Calculated properties

Within SOGGA11, Mn substituting for Cu in CuInTe2 (I-42d) (1 in 10) (remark: doubtful: the moment doesn't fit the electron count, so bands are partly filled on this k-mesh) is found to have a total spin magnetic moment of the cell of 4.677 μB and a maximum atom-resolved spin moment of 4.107 μB.
Within DD-PBE0, lead substituting for copper (Pb_Cu) in CuCrO₂ (Cmcm) (1 out of 8) (remark: doubtful) is found to have a total spin magnetic moment of the cell of 0.000 μB and a maximum atom-resolved spin moment of 2.743 μB.
Within PBEsol, cadmium substituting for manganese (Cd_Mn) in Li₂MnBr₅ (Cm) (1 out of 4) is found to have a total spin magnetic moment of the cell of 3 μB and a maximum atom-resolved spin moment of 3.619 μB.
Within r2SCAN, Sb substituting for Mg in MgLaNO (Pca21) (1 in 8) is found to have a total spin magnetic moment of the cell of 1 μB and a maximum atom-resolved spin moment of 0.068 μB.